First-principles data

Within DFT (r2SCAN), the Σ7 (321)[-111] symmetric tilt grain boundary in bcc W (pulled along its normal at 0 K with the lateral lattice held, 60-site bicrystal 5.5 Å across at its narrowest with boundaries 13 Å apart, 450 eV cutoff, strain counted from the clean bicrystal's length) is found to have a distance between the W-W neighbours that the load stretches most (at the highest stress) of 3.27 Å, a radius of the largest void, to the nearest nucleus (at the highest stress) of 2.4 Å and a largest lateral slip between neighbouring atoms (at the highest stress) of 0.2 Å.